Ba2RhAu3Sn4 (space group P-4m2) was studied in r2SCAN, where its colour parameter L* equals 77, its CIELAB a* equals 1, its CIELAB b* equals 5 and its CIELAB chroma C* equals 6.
orthorhombic Pd2NiSc5 (space group #55) was studied in r2SCAN, where its calculated energy gap equals 0.00 eV.
triclinic Ga3FeLa4O12 (space group #2) was studied in r²SCAN+U, where its θCW equals -61 K.
Within r2SCAN, Ba3DyRu2O9 (space group P63/mmc) is found to have a me* of 9.40 m0.